Task: estimate the PET-OMat-S (machine-learned potential) result for MnP-type PtSi.
Answer: minimum optical phonon frequency ω_min at the Γ point (imaginary modes negative) -36.48 cm⁻¹